Simulation summary

Compound  System  Method  Remark  Harmonic wavenumber (intensity-weighted mean) [cm-1]
SiO₂(101) (α-cristobalite, 4.9 single silanols/nm²)  band of the bend of CH bonded to two C and Ru (mixed with the Si-O stretch of OH bonded to Ru and Si; the 5th highest in wavenumber of 5 such; 7 modes per cell) at the reacting site before the step O-Ru(C5H5)* + H2O → O-Ru(OH)* + CpH (earlier: RuCp2 binds at O-H and loses Cp as CpH), cell area 1.6 nm²  DFT (PBEsol)  such values missed their lab check in r2SCAN+rVV10  827